Calculated properties

InGa3N4 (I-42m) by r²SCAN → net magnetization 0.00 μB/atom
PbHfO3 (R-3, rhombohedral) by r²SCAN → ρ 8.27 g/cm3, ΔE vs. competing phases 56 meV per atom, cohesive energy (E_coh) 6.26 eV/atom
Ca2AlSbO6 (R-3) by r²SCAN → calculated E_gap 4.07 eV
LaIr4Sb12 (Im-3) by r2SCAN+rVV10 → cell volume per atom 24.2 Å³ per atom
Na2Ba4(O2)5 (10-2) surface (C2/m, monoclinic) by r²SCAN → surface energy per unit area 0.41 J/m2
Sc2Mo3O12 (P-421m, tetragonal) by r²SCAN → net magnetization 0.00 μB/atom
Ta3RhGe2C (Fd-3m) by r²SCAN → ΔE vs. competing phases 13 meV per atom, density of states at the Fermi level 0.41 per eV per atom
VNi12CuZn2 (111) surface (I4/mmm, tetragonal) by RPBE → ΔE_ads of undissociated N2 at the RPBE level -0.23 eV
Co2Ni2Pt5 (C2/m) by r²SCAN → ΔHf -0.11 eV/atom
Hf10Ge9TeO40 (C2) by HSE → calculated band gap including spin-orbit coupling 3.80 eV
Ag2FeO4 (Fd-3m) by r²SCAN → cell volume per atom 12.6 Å³ per atom
Tl8Ru8O27 (C2) by r2SCAN+U → K0 167 GPa